Calculated properties

## copper silver sulfide (space group Pnma), (001) surface, top layer Cu, then Ag
r2SCAN meta-GGA results
outer atoms move out from slab middle (Cu): -1.06 Å

## SrCaSn (space group Pnma), (101) surface, top layer SrSn, then Sr
r2SCAN meta-GGA results
outer atoms move out from slab middle (Sr): 0.12 Å
outer atoms move out from slab middle (Sn): -0.18 Å